First-principles data

We ran DFT-HSE06 on TiSi₂O₆ (space group No. 5) and found that its calculated bandgap energy is 6.1 eV.
When magnesium sulfide (space group No. 216) is calculated with GW (G0W0 from PBE), the calculated bandgap energy is 5.0 eV.